DD-PBE0 on HSE06 geometries gives Sc on Al's site next to Zr on Al's site in wurtzite AlN (P63mc) (charge -1, spin 1, about Cs symmetry, nucleus: Al with 4 N at 1.83 to 1.90 Å, 3.24 Å from the atom with the most spin, mean of 2 alike) (remark: the sign means little, as η is near 1) a quadrupole coupling eQVzz/h of ²⁷Al of -3.04 MHz.